Crystal  Space group  Case  Method  Result
(001)-oriented tetragonal NiIr<sub>2</sub>ZnGaGe<sub>2</sub> surface  P4/nmm  slab: large  r²SCAN  r²SCAN ΔE<sub>ads</sub>(H) -0.51 eV; *CO adsorption energy ΔE from r2SCAN -0.50 eV; r2SCAN adsorption energy of H relative to that of CO -0.02 eV
BaCu11  I41/amd  slab: large  r²SCAN  r²SCAN ΔE<sub>ads</sub>(H) -0.50 eV; *CH<sub>3</sub> adsorption energy ΔE from r2SCAN 0.38 eV; r2SCAN adsorption energy of H relative to that of CH<sub>3</sub> -0.88 eV
(001)-oriented triclinic Zr<sub>6</sub>Ge<sub>2</sub>Si<sub>9</sub>P surface  P-1  -  r²SCAN  r²SCAN ΔE<sub>ads</sub>(H) 0.16 eV; r²SCAN ΔE<sub>ads</sub>(S) -1.10 eV; difference in adsorption energies (H minus S) at the r²SCAN level 1.26 eV
(010)-oriented orthorhombic Zr<sub>2</sub>MoBN<sub>2</sub> surface  Cmcm  slab: large  r²SCAN  r²SCAN ΔE<sub>ads</sub>(H) -0.69 eV
Hf2Zn2N  P-3m1  (0001) surface, slab: large  r²SCAN  r²SCAN ΔE<sub>ads</sub>(H) -0.53 eV
(001)-oriented tetragonal Ir<sub>10</sub>Au<sub>16</sub>Be<sub>14</sub>Zn<sub>4</sub>Al surface  I4/m  slab: large  r²SCAN  r²SCAN ΔE<sub>ads</sub>(H) -0.02 eV; r²SCAN ΔE<sub>ads</sub>(O) 1.48 eV; difference in adsorption energies (H minus O) at the r²SCAN level -1.50 eV
(001)-oriented tetragonal TiNi<sub>5</sub>Te<sub>2</sub> surface  I4/mmm  slab: large  r²SCAN  r²SCAN ΔE<sub>ads</sub>(H) 0.18 eV; *CO adsorption energy ΔE from r2SCAN -0.04 eV; r2SCAN adsorption energy of H relative to that of CO 0.22 eV
FeCu2Al2  I4/mmm  (001) surface, slab: large  r²SCAN  r²SCAN ΔE<sub>ads</sub>(H) -0.26 eV; *CH<sub>3</sub> adsorption energy ΔE from r2SCAN 0.15 eV; r2SCAN adsorption energy of H relative to that of CH<sub>3</sub> -0.41 eV